First-principles data

As2 Ga6 N1 P3 [Pm], neutral P antisite on the As site (site 2 of 2), 24-site supercell, all Δμ = 0 relative to the elemental phases by DFT (LDA) (remark: doubtful: it includes the strain energy of another functional's geometry) => formation enthalpy -0.2 eV
Hf1 Nb1 Rh6 [P4/mmm], neutral Nb antisite on the Rh site (site 2 of 2), 32-site supercell, all Δμ = 0 relative to the elemental phases by r2SCAN+D3(BJ)-ATM => formation enthalpy 0.9 eV
Sr2Pd3InGe4 [P-4m2], neutral O interstitial, 30-atom cell, from the pure elements by DFT (r2SCAN) => formation enthalpy -2.1 eV
Cr1 S2 [R3m], neutral Cr vacancy, S-rich case, periodic cell with 48 atoms by TM (remark: doubtful: it includes the strain energy of another functional's geometry) => formation enthalpy 3.4 eV
Ge6 Ta3 V7 [P-62m], neutral Ta antisite on the vanadium site (5-fold site), 32-site supercell, all Δμ = 0 relative to the elemental phases by LAK (remark: doubtful: it includes the strain energy of another functional's geometry) => formation enthalpy 0.0 eV
Hg2 S6 Se1 Zn5 [P1], neutral Zn vacancy (site 3 of 5), 28-site supercell, all Δμ = 0 relative to the elemental phases by hybrid DFT (HSE06) (remark: doubtful: it includes the strain energy of another functional's geometry) => formation enthalpy 5.0 eV
CuInAl4O8 [F-43m], neutral In-on-Al antisite, 56-atom cell, from the pure elements by r2SCAN+D3(BJ) => formation enthalpy 4.2 eV
Ag1 F3 [Im-3], neutral O at an interstitial site, F-rich case, periodic cell with 32 atoms by DFT (PBEsol) => formation enthalpy 1.4 eV
O7 Sr3 Ta2 [I4/mmm], neutral O vacancy (site 3 of 3), 24-site supercell, all Δμ = 0 relative to the elemental phases by DFT (PBEsol) => formation enthalpy 6.2 eV
Al1 Ga6 In1 P8 [P1], neutral Al antisite on the Ga site (site 5 of 6), 32-site supercell, all Δμ = 0 relative to the elemental phases by DFT (LDA) (remark: doubtful: it includes the strain energy of another functional's geometry) => formation enthalpy -0.1 eV
In3 La2 Zn2 [P2₁/m], neutral In vacancy (6-fold site), 28-site supercell, all Δμ = 0 relative to the elemental phases by PET-OMAD-S (machine-learned potential) => formation enthalpy 1.5 eV
Sc2HfS4 [Cmmm], neutral H interstitial, 28-atom cell, from the pure elements by PET-MAD-S 1.6 (machine-learned potential) => formation enthalpy 0.6 eV
Ta3GeN [Cmcm], neutral Ge-on-N antisite, 30-atom cell, from the pure elements by mBEEF (remark: doubtful: it includes the strain energy of another functional's geometry) => formation enthalpy 4.5 eV
Au3 Ca3 Mg2 [P6₃/mcm], neutral Mg antisite on the Ca site, 32-site supercell, all Δμ = 0 relative to the elemental phases by r2SCAN-L (remark: doubtful: it includes the strain energy of another functional's geometry) => formation enthalpy 0.5 eV
Sb1 Si2 Te3 Y6 [P-1], neutral Y vacancy (next to 3 Si and 3 Te), 36-site supercell, all Δμ = 0 relative to the elemental phases by DFT (LDA) (remark: doubtful: it includes the strain energy of another functional's geometry) => formation enthalpy 4.7 eV
Cd3 Se2 Te2 Zn1 [Pmm2], neutral Cd antisite on the Te site (next to 4 Cd), 32-site supercell, all Δμ = 0 relative to the elemental phases by MS0 (remark: doubtful: it includes the strain energy of another functional's geometry) => formation enthalpy 2.6 eV
Ba2Au3Cu [Fmmm], neutral Au vacancy (site 1 of 2), 36-atom cell, from the pure elements by DFT (r2SCAN) => formation enthalpy 1.4 eV
InGa3Al2As6 [P1], neutral As vacancy (site 6 of 6), 24-atom cell, from the pure elements by DFT (r2SCAN) => formation enthalpy 3.9 eV
CaCu6Al6 [C2/m], neutral Al-on-Cu antisite (site 1 of 2), 26-atom cell, from the pure elements by OFR2 (remark: doubtful: it includes the strain energy of another functional's geometry) => formation enthalpy 0.0 eV
ScBiRu2O6 [R3], neutral O interstitial, 30-atom cell, from the pure elements by DFT (r2SCAN) => formation enthalpy -0.2 eV
Ga3Al3PAs5 [P1], neutral P-on-Al antisite (site 2 of 3), 24-atom cell, from the pure elements by hybrid DFT (HSE06) (remark: doubtful: it includes the strain energy of another functional's geometry) => formation enthalpy 3.2 eV
La2 Mn1 N1 Zn1 [P4/mmm], neutral Zn vacancy, 30-site supercell, all Δμ = 0 relative to the elemental phases by DFT (r2SCAN) => formation enthalpy 1.1 eV
Ba2SrCaO4 [P2/m], neutral Ba vacancy (site 1 of 2), 32-atom cell, from the pure elements by DFT (PBEsol) => formation enthalpy 6.1 eV
Au9 Ca3 Sn2 [C2/m], neutral Au vacancy (next to 4 Au and 4 Sn), 28-site supercell, all Δμ = 0 relative to the elemental phases by DFT (r2SCAN) => formation enthalpy 0.6 eV
Au1 Pt2 Sc3 [P4/mmm], neutral Sc vacancy (8-fold site), 24-site supercell, all Δμ = 0 relative to the elemental phases by DFT (PBEsol) (remark: doubtful) => formation enthalpy 2.9 eV
Ga1 Hf1 S1 [P4/nmm], neutral Ga vacancy, 24-site supercell, all Δμ = 0 relative to the elemental phases by hybrid DFT (HSE06) (remark: doubtful: it includes the strain energy of another functional's geometry) => formation enthalpy 1.4 eV
Al1 As7 Ga5 In1 [R3m], neutral As vacancy (site 1 of 7), 42-site supercell, all Δμ = 0 relative to the elemental phases by PET-OMat-S (machine-learned potential) (remark: doubtful: the cells may differ in a second way, such as a distortion that only some of them made, so their differences needn't come from the stated change) => formation enthalpy 2.9 eV
ZrMoSeTe3 [P3m1], neutral Mo vacancy, 24-atom cell, from the pure elements by rVV10 => formation enthalpy 2.6 eV
Co2 Ga2 Sn1 [P-3m1], neutral Co vacancy, 30-site supercell, all Δμ = 0 relative to the elemental phases by DFT (r2SCAN) (remark: doubtful: it includes the strain energy of another functional's geometry) => formation enthalpy -0.1 eV
Ga8TeSe5S2 [P3m1], neutral Se vacancy (site 1 of 5), 48-atom cell, from the pure elements by HSE06+D3(BJ) (remark: doubtful: it includes the strain energy of another functional's geometry) => formation enthalpy 3.4 eV
AgCuHgGeTe4 [I-4], neutral Ag vacancy, 32-atom cell, from the pure elements by DFT (LDA) (remark: doubtful: it includes the strain energy of another functional's geometry) => formation enthalpy 0.8 eV
Sr2ZnGa4Al3 [P-4m2], neutral Al vacancy (5-fold site), 30-atom cell, from the pure elements by DFT (r2SCAN) => formation enthalpy 1.0 eV